DFT results

Formula  System  Functional  Remark  2D density of O(film)···Si(electrode) close contacts [per nm²]  Shortest distance from a film oxygen atom to an electrode silicon atom [Å]  Average O(film)–Si(electrode) contact distance [Å]  2D density of Hf(film)···Si(electrode) close contacts [per nm²]  Shortest distance from a film hafnium atom to an electrode silicon atom [Å]  Average Hf(film)–Si(electrode) contact distance [Å]
short-circuited CoSi₂(001)/Hf₀.₅Zr₀.₅O₂(001)/CoSi₂(001) capacitor with a ferroelectric Pca2_1 film and Si-terminated electrodes  8 cation planes thick, ordered alloy, fluorite-type CoSi2 strained to fit the film, abrupt single-domain model, polarization counted from cubic fluorite, with 1/2 F added for each outermost cation at its top interface, polarized away from the top interface, at the interface that the polarization points toward  r²SCAN+rVV10  not checked against measurements; the electrode is strained by up to 5.1%; an electrode reconstructed  7.6  1.73  1.73  15.1  2.82  2.96